First-principles data

InGaZnO4 in a low-density amorphous state at 4.75 g/cm³, Zn atom (neighbours O at 1.94, 1.97 and 2.10 Å; nearest metal Ga at 2.76 Å; 4.22 Å from the defect) at an O vacancy holding one H (charge 0; as H on metal; the missing O was bonded to 3 In; nearest metals In at 2.2 Å, In at 2.3 Å, In at 2.4 Å, Zn at 3.2 Å and In at 3.7 Å) by DFT (r2SCAN) (remark: a learned potential made the glass; it may ionize in a larger cell; this form is never the stable one in HSE06) => atomic s spin population ρs in the PAW sphere 0.104 electrons, p contribution to the atom's net spin in its projector augmented-wave (PAW) sphere 0.068 electrons, d contribution to the atomic spin moment inside the PAW sphere -0.006 electrons